Task: estimate the PBE result for HgCo2Ti (Fm-3m, no. 225) (in the TiCo2Sn lattice).
Answer: highest spin moment of any atom 0.000 Bohr magnetons, Poisson's ratio νH in the Hill approximation 0.369, polycrystalline P-wave velocity 4.516 km/s, transverse wave speed cT in a polycrystalline solid 2.056 km/s and θD from the mean sound velocity 285.5 K

Q: What does PBE+U give for NiCa2B6O12 (R-3, no. 148)?
A: The highest spin moment of any atom is 1.810 Bohr magnetons.

Task: estimate the LAK result for Mn2SeTe (P-4m2) (on the lattice of Zn2SeTe).
Answer: highest spin moment of any atom 4.441 Bohr magnetons

Task: estimate the r2SCAN result for CuSb2VO6 (P2_1/c, no. 14).
Answer: highest spin moment of any atom 0.000 Bohr magnetons

Q: What does PBEsol give for CdNiO2 (R-3m)?
A: The highest spin moment of any atom is 1.462 Bohr magnetons.

Task: estimate the HSE06 result for Nd2ZnVO6 (P4/mmm).
Answer: highest spin moment of any atom 2.840 Bohr magnetons

Q: What does rev-vdW-DF2 give for Ni3Li2F8 (R-3m, no. 166)?
A: The highest spin moment of any atom is 1.657 Bohr magnetons.

Task: estimate the PBE result for Lu6Fe7Cu16 (Fm-3m).
Answer: highest spin moment of any atom 2.730 Bohr magnetons

Q: What does PBEsol give for a sheet of MnPS3 (on the lattice of MnPSe3)?
A: The highest spin moment of any atom is 4.201 Bohr magnetons.

Q: What does LDA+U give for colquiriite-type LiCaVF6 (P-31c)?
A: The highest spin moment of any atom is 1.808 Bohr magnetons.

Task: estimate the PBEsol result for AlGa2GdO6 (R3, no. 146) (+1.5% strain along [0001], no Poisson relaxation).
Answer: highest spin moment of any atom 6.780 Bohr magnetons, energy relative to the unstrained structure 1.622 meV/atom and uniaxial tensile stress (negative in compression) 3.807 GPa

Task: estimate the PBE result for hexagonal strontium manganite (P6_3/mmc, no. 194) (remark: not the ground state).
Answer: highest spin moment of any atom 2.675 Bohr magnetons
Experiment gives SrMnO3 (cubic, Pm-3m) an ordered moment of 2.6 μB (for Mn, 77 K).

Task: estimate the r2SCAN result for WNiCd2O6 (R-3, no. 148).
Answer: highest spin moment of any atom 1.690 Bohr magnetons

Q: What does r2SCAN give for Mn3VSr6O14 (Amm2, no. 38)?
A: The highest spin moment of any atom is 3.140 Bohr magnetons.

Task: estimate the PBE result for Zn4CuMgO6 (P3m1, no. 156).
Answer: highest spin moment of any atom 0.307 Bohr magnetons

Q: What does r2SCAN give for V2Ca2SrO8 (R-3m, no. 166)?
A: The highest spin moment of any atom is 0.000 Bohr magnetons.